Task: estimate the rev-vdW-DF2 result for AlH<sub>3</sub>Cl(ads) on RuAl(110) with Al/Ru termination.
Answer: shortest interfacial Al–Ru bond, adsorbate Al to surface Ru 2.50 Å, minimum Al(ads)-Al(surf) bond distance 2.67 Å, shortest interfacial H–Ru bond, adsorbate H to surface Ru 1.68 Å, shortest interfacial H–Al bond, adsorbate H to surface Al 1.80 Å, internal Al-Cl bond length of the adsorbate 2.10 Å and longest Al–H bond in the adsorbed species 2.00 Å